When the 193Ir Mössbauer resonance in Sc2IrPt (P4/mmm) is calculated with r2SCAN, the nuclear quadrupole splitting of Ir is 1.13 mm/s, the electric field gradient Vzz at Ir is 7.33 ×10²¹ V/m² and the iridium electric field gradient (EFG) asymmetry parameter is 0.00.